Simulation summary

PdNiGeSi (001) (space group P21/m), d_slab = 6.0 Å; PBEsol; workfunction: 4.55 eV
ZrTaC2 (space group R-3m), (10-10) surface, 5.6 Å film; LDA; workfunction: 4.36 eV
Ni-Cu compound NiCu (space group C2/m), (100) surface plane, d_slab = 16.2 Å; PBEsol; workfunction: 5.18 eV
Cu-Al compound Cu2Al3 (space group R-3m), (10-11) surface plane, d_slab = 4.9 Å; r2SCAN; workfunction: 4.28 eV
Ti4CN3 (110) (space group P4/mmm), d_slab = 4.2 Å; PBEsol; workfunction: 2.93 eV
Ti-Al compound TiAl2 (space group Cmmm), (010) surface plane, d_slab = 12.1 Å; PBE; workfunction: 4.26 eV
In (001) (space group I-43d), d_slab = 3.9 Å; LDA; workfunction: 4.47 eV; vs lab value: In (tetragonal, In type, I4/mmm): work function = 4.08 eV
Co2CSe (100) (space group Pmn21), d_slab = 5.6 Å; AM05; workfunction: 4.88 eV